DFT results

CuAu-I ordered As2GaIn [P-4m2, no. 115], Sb_Ga center, net magnetization 0 μB (q = +2), 1 μB (q = +1) | r2SCAN (remark: such values missed their lab check) | E_rel (q = +2, from the q = +1 geometry) 0.17 eV | Huang–Rhys S of the final charge state +2 after a vertical transition at the geometry of charge state +1 11 | ħΩ (charge +2, +2/+1 configuration coordinate) 15 meV | E_rel (q = +1, from the q = +2 geometry) 0.16 eV | Huang–Rhys S of the final charge state +1 after a vertical transition at the geometry of charge state +2 11 | ħΩ (charge +1, +2/+1 configuration coordinate) 14 meV
Al(CH3CH(CH2)CH3)2(EtCp) adsorbed at the Al/Ru termination of RuAl(110) | RPBE//rev-vdW-DF2 (remark: the same calculation in rev-vdW-DF2 missed its lab check; an adsorbate's ring lies on the surface, and has nearly left its metal; some starts fell apart, so it may be short-lived) | E_ads (negative if bound) -0.46 eV | formation energy referenced to solid Al and gas-phase CH4 and H2 14.02 eV